Calculated properties

Compound & Symmetry & Case & Functional & Volume [Å³/atom] \\
\hline
InRhIrTi & No. 119 & -0.5% biaxial strain in the (001) plane & SCAN+rVV10 & 15.2 \\
Al$_2$Co$_3$Mo$_3$ & No. 155 & - & EAM (force field) & 14.8 \\
AlAu$_2$AsS$_4$ & No. 1 & - & MACE-MPA-0+D3(BJ) (machine-learned potential) & 22.4 \\
NiNb$_4$ & No. 12 & - & DFT (PBEsol) & 16.1 \\
InCsO$_2$ & No. 166 & - & r²SCAN+D4 & 16.9 \\
Mg4Pt3AuGa2 & C2 & +3% biaxial strain in the (001) plane & PET-OMAD-S (machine-learned potential) & 18.1 \\
PdTi$_5$ & No. 65 & - & hybrid DFT (HSE06) & 16.4 \\
ordered SiSe$_{1.5}$S$_{0.5}$ & No. 4 & - & rVV10 & 26.0 \\